First-principles data

Li2TaNbO6 (space group R-3), +1.6% biaxial strain in the (0001) plane by HSE06@PBE → theoretical lowest direct bandgap 4.851 eV
Bi3SbTe6, sheet by HSE06@PBE → theoretical lowest direct bandgap 1.507 eV
Mo₂S₂TeSe (space group P3m1), under uniaxial strain of +1% in the [112̄0] direction by LDA → theoretical lowest direct bandgap 0.853 eV
ZnCdS₂ (space group P6̄m2), in the HgZnS₂ lattice by LDA → theoretical lowest direct bandgap 0.735 eV